Simulation summary

LuBiO₃ (#161) by HSE06 → single-crystal elastic constant C44 30.09 GPa, Poisson's ratio (Voigt–Reuss–Hill average) 0.142, v_L (polycrystal) 3.064 km s⁻¹, isotropic aggregate V_S 1.980 km s⁻¹, θ_D from the mean sound velocity 258.1 K
SeBr3 (Cm), at 3 GPa by rev-vdW-DF2 → theoretical minimum direct band gap 1.265 eV
La₆Sn₃O₂ (#139) by MACE-MPA-0 (machine-learned potential) → volume 29.3 Å³ per atom
TeF₆ (#229), at 6 GPa by vdW-DF → m_e* 0.64 m_0
Mg₄GaSn₅ (#123), +3% uniaxial strain along [110] by r²SCAN+rVV10 → mean density of states in a window of roughly ±0.2 eV centred on E_F 0.404 states/eV per atom, E(ε) − E(0) 0.908 meV atom⁻¹, uniaxial stress (+ tensile, − compressive) 0.459 GPa
In₂BiSbO₈ (#71) by r²SCAN → ΔE_f -1.54 eV per atom
Rb₆Fe₂O₅ (#8) by HSE06 → theoretical energy band gap 2.55 eV
PdGa₂F₅ (#123) by SevenNet-l3i5 (machine-learned potential) → volume 17.0 Å³ per atom
MnIrCoPb (#216) by optB88-vdW → mean density of states in a window of roughly ±0.2 eV centred on E_F 0.322 states/eV per atom, ⟨v_F⟩ 5.623 10⁵ m/s, spin polarisation of the electronic states near the Fermi level 71.23 %, maximum site-projected spin moment 3.481 μB
W₄Ta₃Mo₉ (#221), +1.6% biaxial strain in the (110) plane by PET-OMAD-S (machine-learned potential) → volume 16.0 Å³ per atom
Fe₂Co₂Al₃Si (#123), P4/mmm order with 25% unlike pairs by PBEsol (remark: doubtful) → magnetic moment per atom 0.05 Bohr magnetons per atom
TaMoCo₅Pt (#123) by MACE-MPA-0 (machine-learned potential) → polycrystalline shear modulus in the Voigt-Reuss-Hill approximation 128.8 GPa, VRH-averaged elastic modulus E 329.4 GPa, single-crystal elastic constant C11 393.1 GPa, single-crystal elastic constant C12 187.6 GPa, single-crystal elastic constant C13 181.6 GPa, single-crystal elastic constant C33 351.0 GPa
ReWMo₂Se₈ (#44) by PET-MAD-S 1.6 (machine-learned potential) (remark: doubtful: it includes the strain energy of another functional's geometry) → ΔE_f -0.57 eV per atom
Mg₄IrNiIn₂ (#187) by MACE-MPA-0 (machine-learned potential) → ΔE_f -0.24 eV per atom
Na₃PSe₄ (#31), on the lattice of Ag3PSe4 by PET-MAD-S 1.6 (machine-learned potential) → polycrystalline shear modulus in the Voigt-Reuss-Hill approximation 7.62 GPa, VRH-averaged elastic modulus E 20.75 GPa, Poisson's ratio (Voigt–Reuss–Hill average) 0.363, v_L (polycrystal) 3.156 km s⁻¹, isotropic aggregate V_S 1.465 km s⁻¹, θ_D from the mean sound velocity 169.5 K
MoSn2O6 (P42/mnm) by PBEsol (remark: doubtful: two programs disagree under PBEsol) → k at 589 nm 0.667
Mo3Pt5 (Pbam) by SevenNet-0 (machine-learned potential) → lowest zone-center optical phonon frequency (negative if imaginary) 13.86 cm⁻¹
CdSnZn₂O₄ (#44) by rev-vdW-DF2 → theoretical minimum direct band gap 1.048 eV
Na₂AgP (#63) by PET-OMAD-S (machine-learned potential) (remark: without LO-TO splitting) → ω_max(Γ) 320 cm⁻¹
Ag₈Al (#139) by HSE06 → volume 17.4 Å³ per atom
Pb2HfNbO6 (Fm-3m) by PBEsol → ΔE_f -2.28 eV per atom
ordered Cd₀.₅Hg₀.₅S₀.₂₅Te₀.₇₅ (#156) by PBEsol → single-crystal elastic constant C44 11.25 GPa, Poisson's ratio (Voigt–Reuss–Hill average) 0.366, v_L (polycrystal) 3.002 km s⁻¹, isotropic aggregate V_S 1.382 km s⁻¹, θ_D from the mean sound velocity 146.1 K
VWO₅ (#15) by PBEsol → ΔE_f -2.28 eV per atom
V3Cr3Sb2 (R32), at 20 GPa by MS-PBEl → mean density of states in a window of roughly ±0.2 eV centred on E_F 0.693 states/eV per atom
La₂PdNiBi₂ (#187), on the lattice of La2PdNiSb2 by PBEsol → mean nearest-neighbour distance 2.826 Å, mean distance d_avg of the 3 nearest atoms from the Bi site 2.595 Å
RhCo₇ (#187), +2.4% biaxial strain in the (11-20) plane, other dimensions held by PBEsol → mean density of states in a window of roughly ±0.2 eV centred on E_F 0.943 states/eV per atom, spin polarisation of the electronic states near the Fermi level -55.78 %, maximum site-projected spin moment 1.778 μB, E(ε) − E(0) 20.77 meV atom⁻¹, average in-plane stress (tensile positive) 12.10 GPa
Cu₆Ge (#166), at 6 GPa by r²SCAN → a-axis lattice constant 4.029 Å, lattice constant c 17.31 Å, mass per unit volume 9.292 g/cm3, mean nearest-neighbour distance 2.442 Å, distance from germanium to the closest atom in its first coordination shell 2.470 Å, longest Ge bond length in the first coordination shell 2.477 Å
LiFeBr₂I₂ (#5), +1.5% biaxial strain in the (001) plane by HSE06 → magnetic moment per atom 0.00 Bohr magnetons per atom
α-MnSO₄, -1.2% biaxial strain in the (001) plane by r²SCAN → lowest zone-center optical phonon frequency (negative if imaginary) 81.34 cm⁻¹
ordered ZnS₀.₂₅Se₀.₇₅ (#38) by PBEsol → ΔE_f -0.69 eV per atom
Ag₃P₁₁ (#8) by r²SCAN → m_e* 0.51 m_0
PuAsTe (#129) by PBEsol → volume 23.9 Å³ per atom